r2SCAN predicts that a (011)-oriented Sn$_2$CaBa$_2$N$_2$ surface (space group P2$_1$/m, #11) has a surface energy of 0.54 J m-2.